Computed values

| Compound | Case | Functional | Remark | Initial-state In 1s binding-energy shift (relative to its element's mean in the defect-free film) [eV] | Initial-state In 1s binding-energy shift (relative to the same atom without the defect) [eV] |
|---|---|---|---|---|---|
| InGaZnO4 (amorphous, low density, 4.75 g/cm³) | In atom (bonded to 5 O; 3.89 Å from the defect) at an O vacancy (charge 0; the missing O was bonded to 2 In and 1 Ga; nearest metals In at 1.7 Å, Ga at 1.7 Å, In at 1.8 Å, Zn at 3.4 Å and In at 3.8 Å) | r²SCAN | not checked against measurements; a learned potential made the glass; with the core hole its sign may differ | -0.03 | 0.05 |